At the HSE06 on r2SCAN geometries level, a Ga atom (bonded to 5 O; 3.98 Å from the defect) at interstitial H (charge -1; as a hydroxyl; nearest metals Ga at 2.4 Å, Ga at 2.7 Å, Ga at 2.8 Å, Ga at 2.9 Å and Ga at 3.1 Å) in amorphous-phase Ga₂O₃ (remark: such values missed their lab check; a learned potential made the glass; metals trap two of the electrons, and in HSE06 such forms are almost never as stable as charge +1) shows a C_Q (e²qQ/h) of ⁷¹Ga of 25.1 MHz.

At the LAK on r2SCAN geometries level, a Ga atom (bonded to 4 O; 3.08 Å from the defect) at an O vacancy holding one H (charge -1; as H on metal; the missing O was bonded to 1 In, 2 Ga and 1 Zn; nearest metals Ga at 1.6 Å, In at 1.8 Å, Ga at 2.1 Å, Zn at 2.6 Å and Zn at 3.6 Å) in amorphous indium gallium zinc oxide with an atomic ratio of In:Ga:Zn = 1:2:1 (remark: such values missed their lab check; a learned potential made the glass; metals trap two of the electrons, and in HSE06 such forms are almost never as stable as charge +1) shows a C_Q (e²qQ/h) of ⁷¹Ga of 18.1 MHz.

According to r²SCAN, a Ga atom (bonded to 4 O; 3.20 Å from the defect) at an O vacancy (charge +2; the missing O was bonded to 1 In, 1 Ga and 1 Zn; nearest metals Zn at 1.9 Å, In at 2.2 Å, Ga at 2.5 Å, Ga at 3.2 Å and Ga at 3.3 Å) in amorphous InGaZnO4 of low density (4.75 g/cm³) (remark: such values missed their lab check; a learned potential made the glass) has a C_Q (e²qQ/h) of ⁷¹Ga of 17.6 MHz and a quadrupolar asymmetry parameter ηQ of 0.69.

According to r2SCAN with semicore states, a Ga atom (bonded to 4 O at 1.81 to 1.93 Å) in amorphous indium gallium zinc oxide with an atomic ratio of In:Ga:Zn = 1:3:2 (quenched, defect-free, sample ID 2) (remark: such values missed their lab check; a learned potential made the glass) has a C_Q (e²qQ/h) of ⁷¹Ga of 20.8 MHz.

At the LAK on r2SCAN geometries level, a Ga atom (with a share of the trapped electrons; neighbours O at 1.90, 1.93 and 2.14 Å; nearest metal Ga at 2.55 Å; 1.46 Å from the defect) at an O vacancy (charge 0; the missing O was bonded to 2 Ga and 1 Zn; nearest metals Ga at 1.5 Å, Ga at 1.8 Å, Ga at 3.2 Å, Zn at 3.3 Å and Zn at 3.4 Å) in amorphous In-Ga-Zn oxide (In:Ga:Zn = 1:1:2) (remark: such values missed their lab check; a learned potential made the glass; includes a lasting rearrangement of the glass; the sign means little, as η is near 1) shows a C_Q (e²qQ/h) of ⁷¹Ga of -22.8 MHz and a quadrupolar asymmetry parameter ηQ of 0.96.

According to r²SCAN, a Ga atom (bonded to 4 O; 3.75 Å from the defect) at an O vacancy holding one H (charge +1; as H on metal; the missing O was bonded to 2 In and 1 Zn; nearest metals In at 1.9 Å, Zn at 2.3 Å, In at 2.6 Å, Ga at 2.9 Å and Ga at 3.3 Å) in amorphous indium gallium zinc oxide with an atomic ratio of In:Ga:Zn = 3:2:1 (remark: such values missed their lab check; a learned potential made the glass; includes a lasting rearrangement of the glass) has a C_Q (e²qQ/h) of ⁷¹Ga of 25.9 MHz and a quadrupolar asymmetry parameter ηQ of 0.85.

At the r²SCAN level, a Ga atom (bonded to 5 O; 3.74 Å from the defect) at an O vacancy holding one H (charge -1; as H on metal; the missing O was bonded to 3 Ga; nearest metals Ga at 1.5 Å, Ga at 1.6 Å, Ga at 2.1 Å, Ga at 2.7 Å and Ga at 3.4 Å) in amorphous indium gallium zinc oxide with an atomic ratio of In:Ga:Zn = 1:4:1 (remark: such values missed their lab check; a learned potential made the glass; metals trap two of the electrons, and in HSE06 such forms are almost never as stable as charge +1) shows a C_Q (e²qQ/h) of ⁷¹Ga of 16.2 MHz and a quadrupolar asymmetry parameter ηQ of 0.46.

According to LAK on r2SCAN geometries, a Ga atom (bonded to 5 O; 2.15 Å from the defect) at an O vacancy (charge 0; the missing O was bonded to 3 Ga; nearest metals Ga at 1.4 Å, Ga at 1.5 Å, Ga at 2.1 Å, Ga at 3.2 Å and Ga at 3.3 Å) in amorphous Ga-Zn oxide (Ga:Zn = 5:1) (remark: such values missed their lab check; a learned potential made the glass) has a C_Q (e²qQ/h) of ⁷¹Ga of 20.0 MHz.

According to HSE06 on r2SCAN geometries, a Ga atom (bonded to 3 O and 1 H; to 4 O without the defect; 1.72 Å from the defect) at an O vacancy holding two H (charge +2; as one H on metal and a hydroxyl; the missing O was bonded to 1 In and 2 Ga; nearest metals Ga at 1.8 Å, Ga at 1.9 Å, In at 2.4 Å, Ga at 3.4 Å and In at 3.8 Å) in amorphous indium-gallium oxide (1:1 In:Ga) (remark: such values missed their lab check; a learned potential made the glass) has a C_Q (e²qQ/h) of ⁷¹Ga of -31.5 MHz.

According to HSE06 on r2SCAN geometries, a Ga atom (bonded to 4 O; 3.23 Å from the defect) at interstitial H (charge -1; as a hydroxyl; nearest metals Zn at 2.4 Å, Zn at 2.5 Å, In at 2.6 Å, In at 2.8 Å and In at 3.0 Å) in amorphous indium gallium zinc oxide with an atomic ratio of In:Ga:Zn = 2:1:1 (remark: such values missed their lab check; a learned potential made the glass; metals trap two of the electrons, and in HSE06 such forms are almost never as stable as charge +1) has a C_Q (e²qQ/h) of ⁷¹Ga of 19.1 MHz.

According to HSE06 on r2SCAN geometries, a Ga atom (bonded to 4 O at 1.82 to 1.88 Å) (the lower in coupling of 2 such) in amorphous indium gallium zinc oxide with an atomic ratio of In:Ga:Zn = 2:2:1 (quenched, defect-free, sample ID 8) (remark: such values missed their lab check; a learned potential made the glass) has a C_Q (e²qQ/h) of ⁷¹Ga of 14.7 MHz.